Simulation summary

Q: What does DD-PBE0 give for BaAg2SnS2Se2 (C2)?
A: The theoretical Eg is 1.25 eV.